First-principles data

crystal & system & method & remark & result \\
\hline
ligand-exchange pathway from BBr3 + SiH2Cl2 to BHBr2 + SiHBrCl2 in the gas phase & - & transition-state theory with Eckart tunneling on r²SCAN-D4//ωB97X-D3(BJ) & not checked against measurements & log10 of the rate constant in cm³ molecule⁻¹ s⁻¹ (100 °C, high-pressure limit) -25.5; log10 of the rate constant in cm³ molecule⁻¹ s⁻¹ (200 °C, high-pressure limit) -23.3; log10 of the rate constant in cm³ molecule⁻¹ s⁻¹ (300 °C, high-pressure limit) -21.8; log10 of the rate constant in cm³ molecule⁻¹ s⁻¹ (400 °C, high-pressure limit) -20.8 \\
single Bi adatom on a free monolayer of MoS2, with one top S in 16 missing & prior to any reaction with the substrate & r²SCAN+rVV10 & this method missed its lab check & binding energy against the free atom (positive if bound) 2.93 eV \\